Calculated properties

| Crystal | Case | Method | Remark | ¹⁷O quadrupole coupling C_Q (eQV_zz/h) [MHz] | Quadrupole asymmetry parameter η |
|---|---|---|---|---|---|
| amorphous InGaZnO4 (cooled at 270 K/ps) | O atom (bonded to 1 In, 1 Ga and 1 Zn; 3.18 Å from the defect) at interstitial H (charge +1; as a hydroxyl; nearest metals Zn at 2.5 Å, Ga at 2.6 Å, In at 2.6 Å, Zn at 2.9 Å and In at 3.1 Å) | DFT (r2SCAN) | such values missed their lab check; a learned potential made the glass | 5.20 | 0.24 |